Calculated properties

formula	symmetry	case	functional	remark	VBM depth below vacuum [eV]
monoclinic WSi2O6	#15	(11-1) slab, top layer O, then Si, from the bulk band edges	hybrid DFT (HSE06)	-	6.68
monoclinic Nd2Ta2O7Cl2	#12	(100) slab, top layer Cl (out of OCl), then Nd, O (out of OCl) and O, from the bulk band edges	DFT (r2SCAN)	4f levels left out	8.10
monoclinic nickel pyrovanadate (Ni2V2O7)	#12	(110) slab, top layer O, then O and Ni, from the bulk band edges	hybrid DFT (HSE06)	-	8.29
orthorhombic thallium tetrafluoroborate (TlBF4)	#62	(001) slab, top layer F, then F and Tl, from the bulk band edges	DFT (r2SCAN)	-	8.23
cubic SiAs4Se8	#216	(100) slab, top layer As2Se4, then Si, from the bulk band edges	hybrid DFT (HSE06)	-	5.48
orthorhombic perovskite bismuth indate	#33	(010) slab, top layer O, then O and O, from the bulk band edges	DFT (r2SCAN)	-	6.19
monoclinic Ba3Zn6Si4TeO20	#12	(010) slab, top layer Zn, then 2 O, from the bulk band edges	hybrid DFT (HSE06)	-	6.29
alpha-magnesium hydride	#136	(110) slab, top layer H, then Mg2H2, from the bulk band edges	DFT (r2SCAN)	-	6.89